Computed values

formula  method  remark  jump rate per path along the easiest diffusion direction at 25 °C [s⁻¹]  jump rate per path along the easiest diffusion direction at 100 °C [s⁻¹]  jump rate per path along the easiest diffusion direction at 250 °C [s⁻¹]  jump rate per path along the easiest diffusion direction at 400 °C [s⁻¹]
isolated Mo adatom on Co(0001) with 25% Cr in the top layer  transition-state theory on r2SCAN+rVV10 with RPBE's prefactor  not checked against measurements; the added element's arrangement is assumed  68000  2.5e+06  1.5e+08  1.4e+09
single W adatom on Pd(1 ML, pseudomorphic)/Mo(110)  transition-state theory on RPBE with r2SCAN+rVV10's prefactor  not checked against measurements; the adatom is metastable, as it's lower once it enters or rearranges the surface; the added element's arrangement is assumed  0.022  17  36000  2.4e+06